DFT results

a 2-atom Bi cluster on bare Si(100), with buckled dimers (p(2×2)), lowest form found, unreacted with the surface by r2SCAN+rVV10 (remark: this method missed its lab check) → binding energy per atom against isolated adatoms (positive if bound) 0.71 eV, energy to detach one atom as an isolated adatom 1.42 eV, binding energy per atom against free atoms (positive if bound) 3.43 eV